Computed values

We ran DFT (r2SCAN) on an O atom (bonded to 1 In and 2 Zn; to 1 In and 3 Zn without the defect; 3.57 Å from the defect) at interstitial H (charge -1; as a hydroxyl; nearest metals Ga at 2.3 Å, Zn at 2.5 Å, Zn at 2.6 Å, In at 3.0 Å and Zn at 3.1 Å) in non-crystalline InGaZnO4 formed by cooling at 3 kelvin per picosecond (remark: such values missed their lab check; a learned potential made the glass; it may ionize in a larger cell; metals trap two of the electrons, and in HSE06 such forms are almost never as stable as charge +1) and found that its ¹⁷O quadrupole coupling constant (C_Q) is 3.22 MHz and its electric field gradient asymmetry parameter is 0.53.

We ran rev-vdW-DF2//r2SCAN+rVV10 on the reaction [C6H5O3P]H* + MoCl5 → [C6H5O3P]MoCl4* + HCl at a full inhibitor layer of phenylphosphonic acid (bound by PhPO3H2 + OH* → PC6H6O3* + H2O; 3.4 per nm²) on amorphous SiO2 with 4.1 OH per nm² (1.45 nm² cell) (remark: not checked against measurements; from a constrained structure, not a true saddle; one patch of a glass that a learned potential made; the products lie above the transition state; the slab has a lower form) and found that its TS energy relative to separated reactants is 0.08 eV.